Computed values

At the DFT (PBEsol) level, BaAl2O4 (P6322) (+5.4% shear strain between [1-100] and [0001]) shows a lowest zone-centre optic mode frequency (negative when imaginary) of 51.56 cm-1, a mean high-frequency relative permittivity of 3.069 and a n_avg (long-wavelength limit, mean over directions) of 1.752. Experimentally, unstrained BaAl2O4 (P63) has a refractive index of 1.683 (at 589 nm).
At the rVV10 level, AgN2Te (P-1) shows a directionally averaged hole effective mass (harmonic mean) of 0.601 m_0, a Voigt–Reuss–Hill shear modulus of 2.91 GPa, a Hill-averaged Young's modulus of 7.73 GPa, a maximum zone-centre vibrational frequency of the computational cell of 2293 cm-1 and a Poisson's ratio νH in the Hill approximation of 0.329.
At the DFT (PBEsol) level, lithium niobate-type zinc metagermanate (under uniaxial strain of -2% in the [11-20] direction) shows a static εr of 18.3.
At the HSE06 hybrid DFT level, BaY2O4 (barium yttrium oxide) (No. 227) shows a single-crystal elastic constant C44 of 51.34 GPa, a Poisson's ratio νH in the Hill approximation of 0.352, a longitudinal sound speed in the polycrystalline material of 5.611 km s⁻¹, a shear sound speed (polycrystalline) of 2.682 km s⁻¹ and a Debye characteristic temperature from elastic data of 345.9 K.
At the r²SCAN+D3(BJ) level, LiLa2AuO2Te2 (P-4m2) (+0.75% biaxial strain in the (001) plane) shows a static εr of 20.0.
According to MACE-MPA-0 (machine-learned potential), PrScSi (No. 139) has a ΔHf of -0.62 eV atom⁻¹.
According to DFT (PBEsol), AsNO (No. 145) has a lowest zone-centre optic mode frequency (negative when imaginary) of 130.0 cm-1, a Tr(κL)/3 at 300 K of 8.391 W m-1 K-1, a basal-plane (⊥ c) lattice thermal conductivity at T = 300 K of 6.204 W m-1 K-1, a c-axis κ_lat at 300 K of 12.77 W m-1 K-1 and a mean phonon thermal conductivity κph at 300 K, excluding phonon-isotope scattering of 8.394 W m-1 K-1.
According to revM06, K2SeS (No. 186) (+3% isotropic strain within the (0001) plane) has a calculated energy gap of 3.91 eV.
According to DFT (PBEsol), TiNb2AlC3 (No. 160) has a ΔHf of -0.37 eV atom⁻¹.
At the HSE06 hybrid DFT level, Be3ZnSeTe3 (No. 6) (-1% isotropic strain within the (100) plane) shows a calculated min. direct gap of 2.224 eV, a ΔE vs. the undeformed cell of 2.002 meV atom⁻¹ and an average in-plane normal stress (+ tensile, − compressive) of -1.443 GPa.
According to DFT (PBEsol), Y2AuIn (No. 123) has a single-crystal elastic constant C33 of 104.6 GPa, a single-crystal elastic constant C44 of 41.90 GPa, a free-carrier plasma energy averaged over all directions of 4.154 eV, an in-plane Drude plasma frequency of 3.881 eV, a c-axis Drude plasma frequency of 4.653 eV and a ρ0λ averaged over transport directions of 15.93 10⁻¹⁶ Ω m².
According to HISS, Bi2In2STe5 (No. 160) has a calculated energy gap of 0.59 eV.